Calculated properties

Ge2Sb2Te5 (Cm) by DFT-r2SCAN (remark: doubtful: it includes the strain energy of another functional's geometry) → E_f -0.04 eV/atom; vs measured: Ge2Sb2Te5 (layered tetradymite-like, P-3m1): formation enthalpy = -96.16 kJ/mol (298 K, silver-saturated, extrapolated from 455-505 K, EMF of galvanic cells)
ordered Na0.5Li0.5Ta0.5Nb0.5O3 (R3) by DFT-PBEsol → E_f -2.67 eV/atom